Computed values

r2SCAN run on monoclinic Cu₂MgIn₂S₅ (Cm) finished: E_f = -0.82 eV per atom